First-principles data

At the AM05 level, metallic lithium (Im-3m) shows a density of states within about 0.2 eV of the Fermi energy of 0.477 states/eV per atom, a mean Fermi velocity ⟨vF⟩ of 8.408 10⁵ m/s, a Hill shear modulus of 4.15 GPa, a VRH-averaged elastic modulus E of 11.17 GPa, an elastic stiffness coefficient c11 of 12.39 GPa and an elastic stiffness coefficient c12 of 12.03 GPa. Experiment gives Li (Im-3m) a shear modulus of 4.2 GPa (β (bcc, A2)), a Young's modulus of 11.47 GPa, a C11 of 13.5 GPa (bcc, 298 K) and a C12 of 11.44 GPa (bcc, single crystal, 298 K).
According to DFT-HSE06, dirubidium trisulfide (Cmc21) (with the lattice vectors of Cs2S3) has a calculated minimum vertical band gap of 2.468 eV.
According to rev-vdW-DF2, Li2RhScO4 (P-3m1) (at 2.5 GPa) has a calculated bandgap of 0.99 eV.
At the PBEsol+D3(BJ) level, InGaAsSb (Pmm2) (+0.75% biaxial strain in the (010) plane) shows a volume per atom of 27.7 Å^3/atom.